Simulation summary

When a single N2 molecule on suspended graphene with one H-terminated nanopore (ten atoms of two adjacent rings missing, one H on each of 8 rim atoms) (permeation TS) is calculated with r2SCAN+rVV10, the average in-plane displacement of the opening's nearest atoms away from the guest is 0.09 Å, the largest shift in position of a sheet atom is 1.03 Å, the deformation energy E_def of the sheet is 0.16 eV and the net spin magnetic moment μs is 0.00 Bohr magnetons.